HSE06//r²SCAN+rVV10 predicts that initially bare tetragonal SrTiO3(001), SrO-ended, after replacing 9.9 O per nm² by S (cell area 1.21 nm²) (remark: the slab may be too thin; this coverage is unstable against its neighbours, or a lower structure was missed) has an E_v of the slab's upper half relative to E_vac of -6.51 eV and a conduction band minimum of the slab's upper half relative to vacuum of -4.07 eV. HSE06//r²SCAN+rVV10 predicts that initially bare rutile TiO2(110), after replacing 0.9 O per nm² by S (cell area 1.15 nm²) (remark: sensitive to the slab's thickness) has an E_v of the slab's upper half relative to E_vac of -7.37 eV and a conduction band minimum of the slab's upper half relative to vacuum of -5.03 eV. HSE06//r²SCAN+rVV10 gives a rearranged form of fluorinated α-Al2O3(1-102), with terminal F and bridging F, after adsorbing 1.6 HF per nm² (cell area 1.22 nm²) (remark: a rebuilt layer, which a real surface needn't reach) an E_v of the slab's upper half relative to E_vac of -9.78 eV and a conduction band minimum of the slab's upper half relative to vacuum of -2.48 eV. r²SCAN+rVV10 gives initially unpassivated, dimerized diamond (100) in the symmetric (2×1) structure, after adsorbing 11.9 chlorine atoms per nm² (cell area 1.01 nm²) (remark: r2SCAN+rVV10's magnetism here may be an artefact; this method missed its lab check on level shifts) an E_v of the slab's upper half relative to E_vac of -5.87 eV and a conduction band minimum of the slab's upper half relative to vacuum of -3.33 eV.